Calculations on gaseous RuH2(CO)2 (name: dicarbonyldihydridoruthenium) with r²SCAN-D4//ωB97X-D3(BJ) (remark: not checked against measurements) yield an IP_vert of 8.80 eV, an IP_ad (cation rearranges during geometry optimization) of 8.41 eV, a vertical electron affinity of 1.00 eV, an electron affinity (adiabatic) of 1.60 eV and a vertical detachment energy (VDE) of the anion of 3.64 eV.
Calculations on gaseous TaCl4(OPh) (name: tetrachloro(phenoxo)tantalum) with B2GP-PLYP-D3(BJ)//ωB97X-D3(BJ) (remark: not checked against measurements) yield an IP_vert of 9.07 eV, an adiabatic ionisation energy of 8.51 eV, a vertical electron affinity of 1.42 eV, an electron affinity (adiabatic) of 2.09 eV and a vertical detachment energy (VDE) of the anion of 2.41 eV.
With B2GP-PLYP-D3(BJ)//ωB97X-D3(BJ), we obtain for gaseous WO2Cl (name: chlorodioxotungsten) (remark: not checked against measurements) an IP_vert of 9.80 eV, an adiabatic ionisation energy of 9.27 eV, a vertical electron affinity of 2.31 eV, an electron affinity (adiabatic) of 2.52 eV and a vertical detachment energy (VDE) of the anion of 2.60 eV.
With r²SCAN-D4//ωB97X-D3(BJ), we obtain for gaseous WOS2 (name: oxodisulfidotungsten) (remark: not checked against measurements) an IP_vert of 9.23 eV, an IP_ad (cation rearranges during geometry optimization) of 9.33 eV, a vertical electron affinity of 3.34 eV, an electron affinity (adiabatic) of 3.62 eV and a vertical detachment energy (VDE) of the anion of 4.31 eV.
With CCSD(T)//ωB97X-D3(BJ), we obtain for gaseous ZrHF2 (name: difluorohydridozirconium) (remark: not checked against measurements) an IP_vert of 8.08 eV, an adiabatic ionisation energy of 7.72 eV, a vertical electron affinity of 0.89 eV, an electron affinity (adiabatic) of 0.93 eV and a vertical detachment energy (VDE) of the anion of 0.98 eV.
With B2GP-PLYP-D3(BJ)//ωB97X-D3(BJ), we obtain for gaseous CH2ClI (name: chloroiodomethane) an IP_vert of 9.67 eV and an adiabatic ionisation energy of 9.65 eV.
Calculations on gaseous ZrF(OH)3 (name: fluorotrihydroxozirconium) with r²SCAN-D4//ωB97X-D3(BJ) (remark: not checked against measurements) yield an IP_vert of 10.63 eV and an adiabatic ionisation energy of 10.40 eV.
Calculations on gaseous Te(SH)2 (name: bis(sulfanyl)tellurium) with B2GP-PLYP-D3(BJ)//ωB97X-D3(BJ) (remark: not checked against measurements) yield an IP_vert of 8.75 eV, an adiabatic ionisation energy of 8.24 eV, an electron affinity (adiabatic) of 1.42 eV and a vertical detachment energy (VDE) of the anion of 2.56 eV.
Calculations on gaseous AlMe2(tBu) (name: (tert-butyl)dimethylaluminium) with ωB97M-V//ωB97X-D3(BJ) yield an IP_vert of 8.53 eV and an adiabatic ionisation energy of 7.64 eV.
With CCSD(T)//ωB97X-D3(BJ), we obtain for gaseous CrO2F2 (name: difluorodioxochromium) (remark: not checked against measurements) an IP_vert of 13.26 eV and an adiabatic ionisation energy of 12.81 eV.
With PBE0-D3(BJ)//ωB97X-D3(BJ), we obtain for gaseous GeCp(OH) (name: (cyclopentadienyl)(hydroxo)germanium) (remark: not checked against measurements) an IP_vert of 8.67 eV, an IP_ad (cation rearranges during geometry optimization) of 8.17 eV, an adiabatic electron affinity (AEA) for forming the rearranged anion of 0.37 eV and a vertical detachment energy (VDE) of the structurally rearranged anion of 0.90 eV.
Calculations on gaseous SiMe(SH) (name: methyl(sulfanyl)silicon) with PBE0-D3(BJ)//ωB97X-D3(BJ) (remark: not checked against measurements) yield an IP_vert of 8.49 eV, an adiabatic ionisation energy of 8.07 eV, a vertical electron affinity of 0.42 eV, an electron affinity (adiabatic) of 0.65 eV and a vertical detachment energy (VDE) of the anion of 0.75 eV.
With CCSD(T)//ωB97X-D3(BJ), we obtain for gaseous Fe(NO)2 (name: dinitrosyliron) (remark: not checked against measurements; not a one-electron transition, so may not be a spectrum's first strong band) an IP_vert of 8.99 eV.
With ωB97M-V//ωB97X-D3(BJ), we obtain for gaseous tBuCl (name: tert-butyl chloride) an IP_vert of 10.64 eV.
With r²SCAN-D4//ωB97X-D3(BJ), we obtain for gaseous InMe2(iPr) (name: isopropyldimethylindium) (remark: not checked against measurements) an IP_vert of 7.89 eV, an adiabatic ionisation energy of 6.94 eV, an electron affinity (adiabatic) of 0.46 eV and a vertical detachment energy (VDE) of the anion of 1.09 eV.
With B2GP-PLYP-D3(BJ)//ωB97X-D3(BJ), we obtain for gaseous WF6 (name: tungsten hexafluoride) (remark: not checked against measurements; an electronic state is unsure) an IP_vert of 15.84 eV.
With r²SCAN-D4//ωB97X-D3(BJ), we obtain for gaseous SnCl(NH2)2 (name: diamidochlorotin) (remark: not checked against measurements) an IP_vert of 8.03 eV, an adiabatic ionisation energy of 7.47 eV, a vertical electron affinity of 1.72 eV, an electron affinity (adiabatic) of 2.59 eV and a vertical detachment energy (VDE) of the anion of 3.29 eV.
With B2GP-PLYP-D3(BJ)//ωB97X-D3(BJ), we obtain for gaseous AlH2(OH2) (name: aquadihydridoaluminium) (remark: not checked against measurements) an IP_vert of 6.70 eV, an adiabatic ionisation energy of 5.52 eV, an adiabatic electron affinity (optimised anion fragmented but still loosely held together) of 0.82 eV and a vertical detachment energy of the anion (weakly bound fragments) of 1.77 eV.
Calculations on gaseous SrCp2 (name: bis(cyclopentadienyl)strontium) with PBE0-D3(BJ)//ωB97X-D3(BJ) (remark: not checked against measurements) yield an IP_vert of 7.54 eV, an adiabatic ionisation energy of 7.28 eV, an electron affinity (adiabatic) of 0.36 eV and a vertical detachment energy (VDE) of the anion of 0.48 eV.
Calculations on gaseous Zn(SiH3)2 (name: bis(silyl)zinc) with PBE0-D3(BJ)//ωB97X-D3(BJ) (remark: not checked against measurements) yield an IP_vert of 8.69 eV, an adiabatic ionisation energy of 8.17 eV, an electron affinity (adiabatic) of 0.50 eV and a vertical detachment energy (VDE) of the anion of 1.14 eV.
Calculations on gaseous GeH3Me (name: methylgermane) with B2GP-PLYP-D3(BJ)//ωB97X-D3(BJ) (remark: not checked against measurements) yield an IP_vert of 11.24 eV and an IP_ad (cation is a complex of weakly interacting fragments) of 9.66 eV.
With B2GP-PLYP-D3(BJ)//ωB97X-D3(BJ), we obtain for gaseous IrOF3 (name: trifluorooxoiridium) (remark: not checked against measurements; spin-contaminated) an IP_vert of 11.76 eV.
With r²SCAN-D4//ωB97X-D3(BJ), we obtain for gaseous ZnMe2(OMe2) (name: (dimethyl ether)dimethylzinc) (remark: not checked against measurements) an IP_vert of 8.50 eV and an adiabatic ionisation energy of 7.67 eV.
With r²SCAN-D4//ωB97X-D3(BJ), we obtain for gaseous MgH(OH) (name: hydrido(hydroxo)magnesium) (remark: not checked against measurements) an IP_vert of 10.00 eV, an IP_ad (cation rearranges during geometry optimization) of 7.19 eV, an electron affinity (adiabatic) of 0.32 eV and a vertical detachment energy (VDE) of the anion of 0.79 eV.